Simulation summary

| Crystal | Space group | Case | Functional | Remark | Surface energy [J/m2] |
|---|---|---|---|---|---|
| SrRu2As2 | I4/mmm | (100) surface, 8.3 Å thin film | MACE-MPA-0 (machine-learned potential) | - | 1.23 |
| TaNb3 | Fm-3m | (110) surface, 4.6 Å film | DFT (PBEsol) | - | 2.40 |
| InGaP2 | P3m1 | (11-20) surface, 10.0 Å thin film | PET-MAD-S 1.6 (machine-learned potential) | - | 0.65 |
| Sn3SeTe2 | C2/m | (010) surface, 19.7 Å thin film | DFT (LDA) | - | 0.42 |
| B31 MnP | - | (001) surface, 5.8 Å thin film | MS2 | doubtful: it includes the strain energy of another functional's geometry | 1.97 |
| ScInO3 | R3c | (11-20) surface, 10.8 Å thin film | DFT (PBEsol) | - | 1.44 |
| LiBC | P63/mmc | (11-20) surface, 4.1 Å thin film | DFT (PBEsol) | doubtful: it includes the strain energy of another functional's geometry | 3.42 |
| CdZn2S3 | I-4m2 | (100) surface, 5.9 Å thin film | MACE-MPA-0 (machine-learned potential) | - | 0.43 |